Calculated properties

KC4N3 [R-3c]
functional: r2SCAN, Reuss's bound at 300 K
Reuss bulk modulus at 300 K by r2SCAN: 5 GPa

Cs2ZnPdF6 [Fm-3m, No. 225]
functional: r2SCAN+rVV10, Reuss's bound at 300 K
Reuss bulk modulus at 300 K by r2SCAN: 75 GPa

ThPa2Hf2P5 [R-3m, No. 166]
functional: r2SCAN, Reuss's bound at 300 K
Reuss bulk modulus at 300 K by r2SCAN: 131.6 GPa

Sr2ZnO2Cl2 [I4/mmm]
functional: r2SCAN, Reuss's bound at 300 K
Reuss bulk modulus at 300 K by r2SCAN: 48.7 GPa